{"formula": "bare Cu(111)", "case": "reaction [C8H17S]* + HfCl4 → Cl* + [C8H17S]HfCl3 at a full inhibitor layer of 1-octanethiol (bound by OctSH → C8H17S* + ½ H2; 6.1 per nm²), 1.48 nm² cell, gas at 10 Pa", "xc": "transition-state theory on r2SCAN+rVV10", "remark": "not checked against measurements; from a constrained structure, not a true saddle; the final products' energy is unknown; with estimated vibrations", "log10 of net reaction events per site per second at 150 °C, disregarding competing reactions": -41.8, "log10 of net reaction events per site per second at 250 °C, disregarding competing reactions": -33.8, "log10 of net reaction events per site per second at 350 °C, disregarding competing reactions": -28.3}
{"formula": "tantalum at the coincidence-lattice interface of ruthenium (0001) with the titanium-terminated (111) face of TiN", "case": "one solute atom per 1.01 nm², matched at 16:13 surface cells, rotated by 13.9°, TiN strained by 0.3% and 0.3%", "xc": "DFT-r2SCAN", "remark": "not checked against measurements; an idealized interface, with no sites tried inside the TiN; the conductor would break within itself first", "free-surface segregation energy in ruthenium, solute on the Ru fracture surface, referenced to a bulk substitutional site (negative if bound) [eV]": -0.54}
{"formula": "amorphous Ga-Zn oxide (Ga:Zn = 1:5)", "case": "Zn atom (neighbours O at 1.93, 2.05, 2.12 and 2.13 Å; H at 1.70 Å; nearest metal Zn at 3.04 Å; 1.7 Å from the defect) at interstitial H (charge 0; as H on metal; nearest metals Zn at 1.7 Å, Zn at 1.7 Å, Ga at 2.9 Å, Zn at 3.0 Å and Zn at 3.1 Å)", "xc": "DFT-r2SCAN", "remark": "a learned potential made the glass; the structure isn't a minimum in HSE06; this form is never the stable one in HSE06", "s-like net spin within the atom's PAW radius [electrons]": -0.008, "p-orbital spin population in the atom's PAW sphere [electrons]": -0.010, "d-projected spin population within the atomic PAW sphere [electrons]": 0.095}
{"formula": "dissociative electron capture by gaseous WClBr4 to give WClBr3⁻ and atomic bromine", "xc": "B2GP-PLYP-D3(BJ)//ωB97X-D3(BJ)", "remark": "not checked against measurements", "thermochemical threshold E_th(0 K) [eV]": 0.12}
{"formula": "MoO2_ads on molybdenum (321)", "xc": "RPBE//rev-vdW-DF2", "remark": "the same calculation in rev-vdW-DF2 missed its lab check on binding energies", "ΔG of adsorption at 200 °C and a pressure of 10 Pa, harmonic adsorbate model [eV]": -4.72, "ΔG of adsorption at 300 °C and a pressure of 10 Pa, harmonic adsorbate model [eV]": -4.42, "ΔG of adsorption at 400 °C and a pressure of 10 Pa, harmonic adsorbate model [eV]": -4.13}
{"formula": "low-density non-crystalline InGaZnO4 (mass density 5.24 g/cm³)", "case": "O atom (bonded to 3 Ga; 3.65 Å from the defect) at interstitial H (charge +1; as a hydroxyl; nearest metals Zn at 2.4 Å, In at 2.6 Å, In at 2.9 Å, In at 3.1 Å and Ga at 3.2 Å)", "xc": "HSE06 on r2SCAN geometries", "remark": "such values missed their lab check; a learned potential made the glass", "C_Q(¹⁷O) [MHz]": 6.54}
{"formula": "densified amorphous SiO2", "case": "one CO2 molecule, at one cell's bottleneck, in a ring of 10 Si and 10 O atoms, centred 1.97 Å from the nearest atom of the undisturbed glass, closest contact O to O 2.47 Å, at the transition state", "xc": "r2SCAN+rVV10", "remark": "the glass is a bond-switching model", "net Bader charge on the molecule [e]": -0.05, "maximum intramolecular bond distance [Å]": 1.163, "largest atomic displacement u_max (glass atoms only) [Å]": 0.83, "E_strain (glass) [eV]": 0.98, "residual deformation energy of the host after guest removal [eV]": 0.08}
{"formula": "wurtzite GaN", "sg": "P63mc", "case": "Ca on Ga's site next to interstitial H, charge 0, Cs symmetry, local vibrational mode: the 2nd highest of 4, a bend or wag of H across its bond to N", "xc": "PBEsol at r2SCAN's lattice", "harmonic frequency [cm⁻¹]": 1042}